{"formula": "gaseous Li(OAc)", "case": "name: (acetato)lithium", "xc": "binary-encounter-Bethe (BEB) theory on Hartree-Fock orbitals with an ωB97M-V threshold", "remark": "not checked against measurements", "total electron-impact ionization cross section at 12 eV [Å²]": 0.218}
{"formula": "β-Ga2O3", "sg": "C2/m", "case": "C on O's site next to interstitial H, on the O site with 3 Ga neighbours at a mean 1.91 Å, net spin 1 μB at charge 0 and 0 μB at charge -1", "xc": "DD-r2SCAN", "remark": "one charge is never the lowest (negative U)", "transition level above valence band (0/-1) [eV]": 3.26, "transition level below conduction band (0/-1) [eV]": 2.28}
{"formula": "layered hexagonal phase of Al0.75Sc0.25N with hafnium on 6.25% of the cation sites and a compensating cation-vacancy concentration of 2.08% of those sites, constrained to stay flat", "case": "on a wurtzite-phase (0001) template at -3% epitaxial strain, single quasirandom Al32Sc12Hf3N48 supercell", "xc": "r2SCAN+rVV10", "remark": "not checked against measurements", "lattice constant a [Å]": 3.175, "lattice constant c [Å]": 4.695}
{"formula": "elementary reaction WO2* → WO* + O* on Si-terminated WSi2(112) (tetragonal phase) at a preadsorbed Si coverage of 16.9 nm⁻²", "case": "periodic surface cell of 1.24 square nanometres", "xc": "rev-vdW-DF2", "remark": "the layer has a lower arrangement that the search missed; the surface itself rearranges", "W-O distance in the transition state (breaking bond) [Å]": 2.60, "magnitude of the transition state's imaginary frequency (rigid slab) [cm-1]": 88, "net Bader charge on the adsorbate in the transition state [e]": -2.38, "zero-point correction to the forward barrier [eV]": -0.01}
{"formula": "amorphous Ga-Zn oxide (Ga:Zn = 5:1)", "case": "O atom (of a hydroxyl; neighbours Ga at 1.90 Å (which has 4 O), Ga at 2.04 Å (5 O); H at 0.982 Å; 0.98 Å from the defect) at interstitial H (charge +1; as a hydroxyl; nearest metals Ga at 2.3 Å, Ga at 2.4 Å, Ga at 2.6 Å, Zn at 2.6 Å and Ga at 3.1 Å)", "xc": "r2SCAN ΔSCF", "remark": "a learned potential made the glass; without the cell's charged background, about 0.2 eV higher per unit of positive charge", "core-level O 1s binding-energy shift (relative to its element's mean in the defect-free film) [eV]": 1.57}
{"formula": "monoclinic zirconium dioxide", "sg": "P21/c, No. 14", "case": "pair made of an oxygen interstitial and germanium incorporated on the zirconium sublattice, charge +1, spin 1/2, about C1 symmetry, nucleus: Zr with 8 O at 2.05 to 2.84 Å, 2.84 Å from the atom with the most spin", "xc": "PBEsol on HSE06 geometries", "quadrupole coupling eQVzz/h of ⁹¹Zr [MHz]": -59.2, "net spin on the atom (in its Voronoi cell) [electrons]": -0.003}
{"formula": "Al(CH3CH(CH2)CH3)2(Me-amd) adsorbed on Al/Ni-terminated NiAl(110)", "case": "Me-amd: N,N'-dimethylacetamidinate", "xc": "rev-vdW-DF2", "remark": "this method missed its lab check on binding energies", "harmonic free energy of adsorption at 10 Pa (200 °C) [eV]": 0.15}
{"formula": "gaseous NbCl5(NH3)", "case": "name: amminepentachloroniobium", "xc": "binary-encounter-Bethe (BEB) theory on G0W0 levels//ωB97X-D3(BJ)", "remark": "not checked against measurements", "total electron-impact ionization cross section at 12 eV [Å²]": 0.552, "total electron-impact ionization cross section at 15 eV [Å²]": 3.96, "total electron-impact ionization cross section at 20 eV [Å²]": 10.2, "total electron-impact ionization cross section at 30 eV [Å²]": 18.2, "total electron-impact ionization cross section at 50 eV [Å²]": 24.3, "total electron-impact ionization cross section at 70 eV [Å²]": 25.3}
{"formula": "Mo", "sg": "Im-3m", "case": "ordered alloy with Sc on 1 of 16 Mo sites, neutral Mo15Sc cell of symmetry Pm-3m, in tension along [100], other stresses relaxed", "xc": "RPBE", "remark": "not checked against measurements; earlier instabilities weren't tested", "ideal tensile strength (first peak of the true stress) [GPa]": 25.0, "engineering tensile strain at the peak stress [%]": 13.2, "change in the ideal tensile strength from the pure host's [%]": -8.8}
{"formula": "P at the coincidence interface of Ru(0001) with Ti(0001)", "case": "most stable site, one solute atom per 1.01 nm², matched at 16:13 surface cells, rotated by 13.9°, Ti strained by 2.2% and 2.2%", "xc": "r2SCAN meta-GGA", "remark": "an idealized interface, with no sites tried inside the Ti; a lower structure may exist", "shortest P-Ru distance from the solute [Å]": 2.33, "shortest P-Ti distance from the solute [Å]": 2.35, "Voronoi volume of the P solute [Å³]": 12.6}
{"formula": "wurtzite aluminum nitride", "case": "pair made of yttrium incorporated on the aluminum sublattice and hafnium incorporated on the aluminum sublattice, charge 0, spin 1/2, about C1 symmetry, nucleus: N with 3 Al at 1.87 to 1.89 Å and 1 Hf at 2.10 Å, 2.1 Å from the atom with the most spin", "xc": "HSE06 hybrid DFT", "isotropic ¹⁴N hyperfine coupling a [MHz]": 11.4, "axial ¹⁴N hyperfine coupling b (A∥ = a + 2b) [MHz]": 1.61, "quadrupole coupling eQVzz/h of ¹⁴N [MHz]": -0.92, "field-gradient asymmetry η": 0.27, "net spin on the atom (in its Voronoi cell) [electrons]": 0.034, "net s spin on the atom (in its PAW sphere) [electrons]": 0.004}
{"formula": "protonolysis intermediate (Nb(OH)3Cl2 + H2O → Nb(OH)4Cl + HCl, gas phase)", "case": "singlet PES, new Nb–O bond alongside the initial H–O bond, without any other reacting bonds", "xc": "PW6B95-D3(BJ)//ωB97X-D3(BJ)", "remark": "not checked against measurements", "enthalpy at 298 K relative to the separated reactants [kJ/mol]": -4.0}
{"formula": "amorphous Si2N2O terminated with 1.7 NH2, 3.4 OH and 3.4 NH groups per nm²", "case": "etch step (*N)(*O)2Si(NH2) + H2O(g) → (*O)2Si(NH2)(OH) + *NH (H2O breaking the Si-N back bond), 1.18 nm² slab cell, reaction at the Si with starting bonds of 1.63 and 1.64 Å to O and 1.71 and 1.72 Å to N, of which the 1.72 Å one is cleaved", "xc": "HSE06-D3(BJ)//r2SCAN+rVV10", "remark": "r2SCAN+rVV10 missed its lab check on barriers; a higher saddle may lie on the way; its edge-sharing tetrahedra may be unusually reactive; one patch of a glass that a learned potential made; one site of one small amorphous model; the surface is metastable, as it has a lower form", "activation barrier (from the adsorbed state) [eV]": 1.70, "transition-state energy (relative to the separated reactants) [eV]": 0.83, "reverse barrier [eV]": 0.77}
{"formula": "germanium–germanium bond cleavage of GeH(OH)2–GeH3 by acid hydrolysis with H3O⁺ in water, modelling germanium", "case": "3 extra explicit H2O, [etchant] = 1 M, direct route, no adduct", "xc": "ωB97M-V/C-PCM//B3LYP-D4", "remark": "this method missed its lab check; probably too high, as the hydronium must stay beside the bond; ωB97M-V's barriers for Ge and SiGe are far above those from measured etch rates", "Gibbs energy barrier at 25 °C (largest rise from the reactants or any minimum reached first) [kJ/mol]": 214.3, "log10 of the Eyring rate per bond in s⁻¹ (25 °C, 1 mol/L of etchant)": -24.7}
{"formula": "the reaction AlH(CH3)2I* → AlH(CH3)I* + CH3* on Al/Cu-terminated θ-CuAl2(101)", "xc": "optB88-vdW//rev-vdW-DF2", "remark": "the same calculation in rev-vdW-DF2 missed its lab check; a bond is so stretched that an adsorbate may be little more than its pieces; the surface itself rearranges; the barrier may be far too high, as the path may not begin at the reactant's lowest pose", "activation barrier from the adsorbed reactant [eV]": 0.88}
{"formula": "carbon", "sg": "Fd-3m, No. 227", "case": "substitutional platinum impurity, most stable geometry for each charge state", "xc": "r2SCAN meta-GGA", "relaxation volume (charge +1, Fermi level at the valence band top) [Å³]": 14.2, "relaxation volume (charge +1, Fermi level at the conduction band bottom) [Å³]": 15.0, "slope of the formation energy with tensile biaxial strain in the (001) plane (charge +1, Fermi level at the valence band top) [meV/%]": -712, "slope of the formation energy with tensile strain under uniaxial stress along [110] (charge +1, Fermi level at the valence band top, minimum over orientations) [meV/%]": -393, "slope of the formation energy with tensile strain under uniaxial stress along [110] (charge +1, Fermi level at the valence band top, maximum over orientations) [meV/%]": -309}